DFT results

* rhodium silicide (RhSi) (Pnma, #62), carbon interstitial defect (Cᵢ), other low-energy C site, coordination shell 3 Si + 2 Rh, distance to nearest ideal Rh position 1.43 Å: PBEsol on rescaled r2SCAN geometries (remark: not checked against measurements) E − E_min, E_min being r2SCAN's most stable C site (3 Si and 2 Rh neighbours, host Si off its ideal sites), without zero-point correction 0.11 eV
* platinum dialuminide (PtAl₂) (Fm3̄m, #225), carbon interstitial defect (Cᵢ), other low-energy geometry: C_Pt with the ejected host Pt off-lattice, C–Al coordination number 6, C offset 0.60 Å from the nearest ideal Pt site: PBEsol on rescaled r2SCAN geometries (remark: not checked against measurements; the lowest interstitial has a host atom off its site, which may take a high barrier to reach) energy relative to r2SCAN's most stable site (C next to 5 Al, host Pt displaced off the lattice sites), without zero-point energy -0.03 eV
* zirconium disilicide (ZrSi₂) (Cmcm, #63), chlorine interstitial defect (Clᵢ), a further low-energy defect structure, host Si dislodged to an off-lattice position by Cl taking its site, 2 Zr and 7 Si around the Cl atom, which lies 0.58 Å from the closest ideal Si site: r2SCAN+rVV10 on rescaled r2SCAN geometries (remark: not checked against measurements) energy above the r2SCAN ground-state configuration (Cl coordinated by 2 Zr and 7 Si, host Si displaced from its lattice position, ZPE not included) 0.03 eV